Ag(111) on tetragonal zirconia-structured HfO2(101) | r2SCAN+rVV10 (remark: this method failed a lab check: a work of adhesion's change between two substrates) | interface separation energy 0.680 J/m2 | W_adh (upper limit 2 × metal surface energy) 0.678 J/m2 | equilibrium contact angle 117 deg
PrPt2(100) deposited on hexagonal Co(10-10) | r2SCAN+rVV10 | work of separation per unit area 3.31 J/m2 | minimum interfacial distance 2.40 Å | V_CPD -0.515 eV
KAuO2(011) deposited on BaZnOS(110) | r2SCAN+rVV10 | work of separation per unit area 0.923 J/m2 | minimum interfacial distance 2.02 Å | dipole-induced potential shift at the interface -0.823 eV
I4/mmm Bi2O2Se(101) on R-3m YOF(0001) | r2SCAN+rVV10 | work of separation per unit area 0.265 J/m2 | minimum interfacial distance 2.78 Å | dipole-induced potential shift at the interface 0.132 eV
BaNbO3(100) deposited on NbIr3(100) | r2SCAN+rVV10 | work of separation per unit area 4.50 J/m2 | minimum interfacial distance 2.39 Å | V_CPD -2.78 eV
SrZnF4(001) deposited on CaWO4(001) | r2SCAN+rVV10 | work of separation per unit area 1.42 J/m2 | minimum interfacial distance 2.33 Å | dipole-induced potential shift at the interface -0.548 eV
Cr(110) deposited on Mg2Si(110) | r2SCAN+rVV10 (remark: this method failed a lab check: work of separation) | work of separation per unit area 2.67 J/m2
ZnIn2Te4(100) deposited on RbF(100) | r2SCAN+rVV10 | work of separation per unit area 0.134 J/m2 | minimum interfacial distance 2.96 Å | dipole-induced potential shift at the interface 0.419 eV
Pt(100) deposited on SrS(100) | r2SCAN+rVV10 (remark: this method failed a lab check: work of separation) | work of separation per unit area 1.73 J/m2
Sr(111) on W-ended WC(0001) | r2SCAN+rVV10 | interface separation energy 1.97 J/m2 | W_adh (upper limit 2 × metal surface energy) 0.859 J/m2 | equilibrium contact angle 0 deg | vertical distance across the interface 3.00 Å
YH2(111) deposited on CeO2(111) | r2SCAN+rVV10 (remark: this method failed a lab check: work of separation) | work of separation per unit area 2.64 J/m2
ThO2(110) deposited on CuGaS2(101) | r2SCAN+rVV10 | work of separation per unit area 0.941 J/m2 | minimum interfacial distance 1.82 Å | dipole-induced potential shift at the interface -2.11 eV
BaCu2O2(100) deposited on Ag2SO4(001) | r2SCAN+rVV10 | work of separation per unit area 1.08 J/m2 | minimum interfacial distance 1.91 Å | dipole-induced potential shift at the interface -1.96 eV
Immm Rb2PtS2(001) on I-42m Cu2CdGeTe4(110) | r2SCAN+rVV10 | work of separation per unit area 0.686 J/m2 | minimum interfacial distance 2.24 Å | dipole-induced potential shift at the interface -2.92 eV
Nb5Se4(110) deposited on Cu(110) | r2SCAN+rVV10 | work of separation per unit area 1.73 J/m2 | minimum interfacial distance 2.27 Å | V_CPD -0.802 eV
P-3m1 La2O3(0001) on P63/mmc InGaO3(10-10), fit 2 | r2SCAN+rVV10 | work of separation per unit area 1.10 J/m2 | minimum interfacial distance 1.93 Å | dipole-induced potential shift at the interface -0.920 eV